DFT results

| compound | space group | case | method | remark | result |
|---|---|---|---|---|---|
| AlZn3 | P4/mmm | Cu_Zn center (next to 4 Al and 8 Zn), 1-in-24 replacement | PBEsol | doubtful | substitutional energy -0.26 eV |
| HfMn6Ge6 | P6/mmm | - | r2SCAN | - | N(E) within ~0.4 eV of EF 0.357 states/eV per atom; spin polarization P close to the Fermi level 0.09 %; largest local magnetic moment (spin contribution) 2.463 μ_B |
| ordered PdGa0.25Al0.75 | R3 | N_i⁰ center, 32-site supercell | r2SCAN+SOC | - | N(E) within ~0.4 eV of EF 0.223 states/eV per atom |
| Fe3In | P63/mmc | - | PBEsol | - | N(E) within ~0.4 eV of EF 0.721 states/eV per atom; spin polarization P close to the Fermi level -17.71 %; largest local magnetic moment (spin contribution) 2.244 μ_B |
| BaVSn2F8 | P-1 | (010) surface, 16.5 Å film | r2SCAN | - | ionization energy 3.14 eV |
| CaPdNiAl5 | Imm2 | - | SevenNet-0 (machine-learned potential) | without LO-TO splitting | highest Γ-point phonon frequency 412 cm-1 |
| Pd2SnTi | - | (100)-oriented film, ~8 Å thick ({110} of the parent tetragonal lattice) | PBEsol | - | N(E) within ~0.2 eV of EF 1.055 states/eV per atom |
| YRh4Ga2Al | R-3m | (10-10) surface, 3.7 Å film | r2SCAN | - | N(E) within ~0.2 eV of EF 0.523 states/eV per atom |
| Fe3MnNi2 | C2/m | - | MEAM (force field) | - | K0 169 GPa |
| HfZr2S3Se3 | R3 | sheet, 2 layers | HSE06+D3 | - | cleavage energy 0.25 J/m^2 |
| AgCuO2 | P63/mmc | v_O⁰ center, 32-site supercell | PBEsol+DMFT | - | max. long-lived d moment (PM state) 0.725 μ_B; maximum instantaneous local moment of a d shell 1.027 μ_B |
| LuTlPo2 | R-3m | (11-20) surface, 8.8 Å film | WC | doubtful: it includes the strain energy of another functional's geometry | surface energy σ 0.47 J/m^2 |